Simulation summary

Ga4AlInN6 [R3, no. 146], biaxially strained by -1% in the (11-20) plane / HSE06 hybrid DFT / strain along the (11-20) plane normal 0.661 %
CrNi2Al3 [P4/mmm, no. 123], biaxially strained by -2% in the (001) plane / DFT (PBEsol) (remark: not the ground state) / net magnetization 0.00 μ_B/atom
MnCo4Al2In [Pmmm] / PET-OMat-S (machine-learned potential) / volume per atom 12.6 Å^3/atom
CrPd5Te [P4/mmm, no. 123] / HSE06 hybrid DFT / net magnetization 0.00 μ_B/atom
SnMo3S2Te6 [P3m1, no. 156] / rev-vdW-DF2 / volume per atom 24.4 Å^3/atom
Co2Cu7Sn3 [P3m1] / PBEsol+DMFT / maximum PM-phase persistent d-shell moment 0.383 Bohr magnetons / maximum instantaneous local moment of a d shell 1.381 Bohr magnetons / m*/m_band 1.458
KCuBi2O2Se2 [P-4m2, no. 115] / r2SCAN meta-GGA / effective mass of electrons 0.18 m0
C7H7IO4 [P-1, no. 2] / rVV10 (remark: doubtful) / mh* (harmonic average over directions) 1.730 m0
LuCo [R-3m, no. 166] / DFT-LDA / density of electronic states g(E) within roughly 0.2 eV on either side of the Fermi level 1.128 states/eV per atom / mean Fermi speed 3.409 10⁵ m/s / spin polarization near the Fermi level -27.50 % / largest on-site spin moment 0.673 Bohr magnetons
Ca2Rh3Pt [R-3m, no. 166], P = 5 GPa / r2SCAN meta-GGA / density of electronic states g(E) within roughly 0.2 eV on either side of the Fermi level 0.709 states/eV per atom
Pb5Se2I6 [C2/m, no. 12] / HSE06 hybrid DFT / calculated energy band gap 2.21 eV
silver cyanide (AgCN) [P6mm, no. 183] / MGGAC / energy at which optical absorption first reaches 10 per micrometre 3.330 eV / R(589 nm) 11.13 % / real part of the complex refractive index at 589 nm 2.001 / extinction coefficient at 589 nm 0.000 / real part of the complex refractive index at 193 nm 1.688 / extinction coefficient at 193 nm 0.498 [observed: AgCN (trigonal, R3m): refractive index 1.94 (at 589 nm, along c)]
CaHgGe [P63/mmc] / BEEF-vdW / enthalpy of formation -0.32 eV per atom
C5H12N2S [P21/c], at 0.5 GPa / HSE06+D3(BJ) (remark: doubtful: the cell isn't fully relaxed) / calculated smallest direct gap 5.171 eV / mh* (harmonic average over directions) 3.314 m0
Pb2CuReO6 [Fm-3m, no. 225] / DFT (PBEsol) / mass density 9.991 g/cm^3 / mean nearest-neighbour distance 2.095 Å / unit-cell parameter a 7.965 Å / average distance from the Cu site to its 6 nearest neighbors 2.094 Å
K2CdSiTe4 [I-42m, no. 121], ordered I-42m structure with 33% unlike-atom pairs / sX-LDA (remark: doubtful: it includes the strain energy of another functional's geometry) / energy relative to the I-42m ordering with 100% unlike pairs 77.83 meV per atom
LiIn3Sb2Te2 [P-4m2, no. 115] / PET-MAD-S 1.6 (machine-learned potential) / frequency of the lowest Γ-point optical mode (negative values denote imaginary frequencies) 37.85 cm^-1
TiCo4Pt [F-43m] / r2SCAN+rVV10 (remark: doubtful) / Debye temperature (elastic) 402.7 K
Mg2Zn3O5 [Imm2], -4.5% biaxial strain in the (001) plane / r2SCAN meta-GGA / ΔE vs. the undeformed cell 18.50 meV per atom / average of the two in-plane principal stresses (tension taken as positive) -5.802 GPa
GaB4N3P2 [R3m, no. 160] / r2SCAN meta-GGA / volume per atom 9.3 Å^3/atom
C5H4N2O3S2 [P-1, no. 2], P = 4 GPa / r2SCAN+D3(BJ) (remark: doubtful: the cell isn't fully relaxed) / mh* (harmonic average over directions) 1.466 m0
Ni8N [P42/mnm, no. 136] / r2SCAN meta-GGA (remark: doubtful) / enthalpy of formation 0.12 eV per atom
FePt4Ni4 [I4/mmm] / PBEsol+DMFT / maximum PM-phase persistent d-shell moment 2.745 Bohr magnetons / maximum instantaneous local moment of a d shell 2.928 Bohr magnetons
C23H25NO4 [P-1], at 2 GPa / HSE06+D3(BJ) (remark: doubtful: the cell isn't fully relaxed; without LO-TO splitting) / highest phonon wavenumber at q = 0 (without LO–TO splitting) 3291 cm^-1
AuRh7 [Fm-3m, no. 225] / r2SCAN meta-GGA / volume per atom 14.2 Å^3/atom
InSbSSe2 [P3m1, no. 156], -0.5% uniaxial deformation along [11-20] / M05-2X / calculated energy band gap 2.82 eV
TiFe2Ga [P4/mmm, no. 123] / MACE-MPA-0 (machine-learned potential) / bulk elastic modulus 161 GPa
ZnSnH6 [R-3] / PET-MAD-S 1.6 (machine-learned potential) (remark: doubtful) / elastic modulus C44 40.86 GPa / Poisson's ratio νH in the Hill approximation 0.266 / isotropic aggregate VP 5.347 km/s / transverse elastic wave velocity in the polycrystal 3.019 km/s / Debye temperature (elastic) 438.9 K
SrMg6Al2 [P4/mmm, no. 123], biaxially strained by -0.75% in the (001) plane / r2SCAN meta-GGA (remark: doubtful) / density of electronic states g(E) within roughly 0.2 eV on either side of the Fermi level 0.350 states/eV per atom
Na2Se5 [C2/m, no. 12], shear strain of +2.25% between the [001] and [010] directions / DFT (PBEsol) / median photon energy hν for optical transitions 1.977 eV / ΔE vs. the undeformed cell 0.221 meV per atom / shear stress τ 0.114 GPa
TiVO4 [I41md], +2% uniaxial strain along [100] / DFT (PBEsol) / volume per atom 10.2 Å^3/atom
CaBi2O6 [P-31m, no. 162] / MACE-MPA-0 (machine-learned potential) / bulk elastic modulus 80 GPa